Calculated properties

W$_4$ReMo$_3$Sn$_4$ in Amm2, No. 38, -1.5% isotropic strain within the (100) plane; PET-MAD-S 1.6 (machine-learned potential); cell volume per atom 18.4 Å³/atom
GaAlTe$_2$ in I4/mcm, No. 140; MACE-MPA-0 (machine-learned potential); cell volume per atom 29.0 Å³/atom